The reaction N-Hf(NMe2)3* + N2H4 → N-Hf(NMe2)2(NHNH2)* + HNMe2 (co-reactant's ligand exchange; following N-H* + Hf(NMe2)4 → N-Hf(NMe2)3* + HNMe2; the grafted Hf is bonded to one NH and one NH2 of the surface) on β-Si$_3$N$_4$(0001) surface with 6.0 NH$_2$/nm² and 6.0 NH/nm² (surface supercell of 1.50 nm²) was studied in r²SCAN+rVV10, where its TS distance between the H and N atoms that become bonded equals 1.34 angstrom, its TS distance between the Hf and N atoms that become bonded equals 2.38 angstrom, its d(N–H) at the TS (bond cleaved) equals 1.25 angstrom, its d(Hf–N) at the TS (bond cleaved) equals 2.38 angstrom and its lower bound on the imaginary vibrational wavenumber of the transition state equals 1072 cm⁻¹.
The reaction BuCHCH2 → C6H11* + H* (by C-H scission, with the H going to the surface's N; BuCHCH2 = 1-hexene) on clean TiN(100) (supercell area of 1.16 nm²) was studied in r²SCAN+rVV10, where its H–N separation at the saddle point for the bond that forms equals 1.23 angstrom, its d$_{TS}$(C–H) of the bond cleaved in the reaction equals 1.50 angstrom and its lower bound on the magnitude of the imaginary vibrational frequency at the transition state equals 1050 cm⁻¹.